reaction Rh(hfac)* → Rh* + hfac* on Rh(111), hfac: hexafluoroacetylacetonate; rev-vdW-DF2; dTS(Rh-O), breaking bond: 2.72 Å; transition-state imaginary-mode wavenumber with immobile slab atoms, sign dropped: 35 cm^-1; q_Bader(ads) at the TS: -0.97 e; E_ZPE(TS) − E_ZPE(IS): -0.01 eV